Calculated properties

crystal	space group	case	functional	remark	result
α-cristobalite SiO2(101) surface with 4.9 single silanol groups per nm²	-	N atom (in C6H17HfN2S; bonded to 2 C and Hf; one of 2 alike) of the adsorbed product of the step O-Hf(NEtMe)3* + H2S → O-Hf(NEtMe)2(SH)* + HNEtMe (earlier: Hf(NEtMe)4 binds at O-H and loses NEtMe as HNEtMe), coverage 0.61 × 10¹⁴ cm⁻²	r2SCAN+rVV10	the product may have lower forms	N-C bond length (min) 1.45 Å; maximum N–C bond length 1.46 Å; nitrogen–hafnium bond length 2.01 Å; vertical distance above the highest heavy atom of the adsorbate-free surface 2.6 Å
C	Fd-3m	substitutional cobalt atom, charge 0, spin 1/2, about C2v symmetry, nucleus: Co with 4 C at 1.73 to 1.75 Å, part of the defect and with the most spin	DD-PBE0 on HSE06 geometries	transition-metal guests' couplings missed their lab check; the orbital term is left out, and may be large	isotropic hyperfine coupling constant of ⁵⁹Co -29.7 MHz; axial hyperfine interaction constant b for Co-59 (A∥ = a + 2b) -132 MHz
AlN	-	calcium–titanium complex (Ca_Al–Ti_Al), charge -1, spin 1/2, about Cs symmetry, nucleus: Al with 4 N at 1.83 to 1.90 Å, 3.1 Å from the atom with the most spin, mean of 2 alike	r2SCAN on HSE06 geometries	-	quadrupole coupling constant C_Q(²⁷Al) -4.39 MHz; local spin population from Voronoi analysis 0.005 electrons
β-SiC	-	silver substituting for silicon, spin magnetic moments of 3 and 2 μB in charge states 0 and -1, respectively	HISS	the spin is unsure; from an extrapolated curve; such barriers missed their lab check, and real ones can be far lower	classical barrier for electron capture at charge state 0 (configuration-coordinate diagram) 0.26 eV